Simulation summary

crystal, symmetry, system, functional, remark, result
Nb2Ca2O7, C2/m, -, vdW-DF-cx, -, mean electron effective mass 2.21 electron masses
1T-HfSe2, P-3m1, -0.8% uniaxial strain along [1-100], rVV10, -, lowest optical phonon at the zone centre (negative if imaginary) 82.58 cm⁻¹
BeCdZn2Te4, R3m, -, DSH+SOC, -, calculated smallest direct gap 2.091 eV
AgCs5Cl4, I4/mmm, -0.8% [001] uniaxial strain, LMBJ, -, calculated smallest direct gap 1.647 eV
MgY2Ag, P4/mmm, -, r2SCAN+SOC, -, formation energy -0.22 eV per atom
ZnMg2O3, I4/mmm, -, DFT (PBEsol), -, volume 9.5 Å³ per atom
Pt2ZrSSe5, P3m1, -, r2SCAN+D3(BJ), without LO-TO splitting, highest zone-center phonon frequency 317 cm⁻¹
Sn2Cu2Ni3Co, Fmmm, at 3 GPa, HISS, -, calculated band gap 0.00 eV
Mo3S4SeTe, Cm, -, GFN1-xTB (tight binding), doubtful: it relaxed to a cell whose proportions differ from the given one's by over 8%, hole mass (harmonic mean over directions) 1.134 m_e; shear modulus (Hill average) 41.57 GPa; Young's modulus (Hill average) 102.3 GPa; Poisson's ratio (Hill average) 0.231
ordered BaS0.75Se0.25, Pm-3m, -, DFT (r2SCAN), without LO-TO splitting, highest zone-center phonon frequency 165 cm⁻¹
AuSrSi, P6_3/mmc, -, PET-OMat-S (machine-learned potential), -, lowest optical phonon at the zone centre (negative if imaginary) 48.61 cm⁻¹
MoZrSe3Te, P3m1, biaxially strained by +1% in the (0001) plane, DFT-LDA, -, calculated band gap 0.00 eV